DFT results

At the PBEsol, quasi-harmonic to first order level, ScB2C2 in Pmc2_1, no. 26 shows a mean linear thermal expansion at 300 K by PBEsol of 4.7 10⁻⁶/K, a mean linear thermal expansion from 300 to 1000 K by PBEsol of 6.5 10⁻⁶/K, a mean Grüneisen parameter at 300 K by PBEsol of 1.03 and a thermal pressure coefficient at 300 K by PBEsol of 2.40 MPa/K.
At the PBEsol, quasi-harmonic to first order level, CuSe (copper monoselenide) in F-43m, no. 216 shows a mean linear thermal expansion at 300 K by PBEsol of 4.7 10⁻⁶/K, a mean linear thermal expansion from 300 to 1000 K by PBEsol of 5.6 10⁻⁶/K, a mean Grüneisen parameter at 300 K by PBEsol of 0.56 and a thermal pressure coefficient at 300 K by PBEsol of 1.13 MPa/K.
At the PBEsol, quasi-harmonic to first order level, LiSi2P3 in Imm2 shows a mean linear thermal expansion at 300 K by PBEsol of 4.4 10⁻⁶/K, a mean linear thermal expansion from 300 to 1000 K by PBEsol of 6.0 10⁻⁶/K and a mean Grüneisen parameter at 300 K by PBEsol of 0.49.
According to PBEsol, quasi-harmonic to first order, Th2OsGe2 in C2/m, no. 12 has a mean linear thermal expansion at 300 K by PBEsol of 10.7 10⁻⁶/K, a mean linear thermal expansion from 300 to 1000 K by PBEsol of 11.1 10⁻⁶/K and a mean Grüneisen parameter at 300 K by PBEsol of 1.83.
At the PBEsol, quasi-harmonic to first order level, Zr2SnB2 in P-6m2, no. 187 shows a mean linear thermal expansion at 300 K by PBEsol of 6.8 10⁻⁶/K, a mean linear thermal expansion from 300 to 1000 K by PBEsol of 7.9 10⁻⁶/K, a mean Grüneisen parameter at 300 K by PBEsol of 1.45 and a thermal pressure coefficient at 300 K by PBEsol of 3.17 MPa/K.
At the PBEsol, quasi-harmonic to first order level, TiP-type zirconium monoarsenide in P6_3/mmc, no. 194 shows a mean linear thermal expansion at 300 K by PBEsol of 8.0 10⁻⁶/K, a mean linear thermal expansion from 300 to 1000 K by PBEsol of 8.5 10⁻⁶/K and a mean Grüneisen parameter at 300 K by PBEsol of 1.55.
At the PBEsol, quasi-harmonic to first order level, NaMgGa4 in P-6m2, no. 187 shows a mean linear thermal expansion at 300 K by PBEsol of 28.5 10⁻⁶/K, a mean Grüneisen parameter at 300 K by PBEsol of 1.80 and a thermal pressure coefficient at 300 K by PBEsol of 3.77 MPa/K.
According to PBEsol, quasi-harmonic to first order, TmHg2Zn in Fm-3m, no. 225 has a mean linear thermal expansion at 300 K by PBEsol of 20.7 10⁻⁶/K, a mean Grüneisen parameter at 300 K by PBEsol of 2.48 and a thermal pressure coefficient at 300 K by PBEsol of 5.05 MPa/K.